tetragonal Ga$_{2}$AlAs$_{3}$ (#119) by PBEsol (remark: without LO-TO splitting) => maximum zone-center phonon frequency (no LO-TO splitting) 373 cm-1
CuMnO2 (P-1), +1% biaxial strain in the (001) plane by SevenNet-0 (machine-learned potential) => ΔE vs. the undeformed cell 1.047 meV/atom, avg. in-plane stress (+ = tension) 1.353 GPa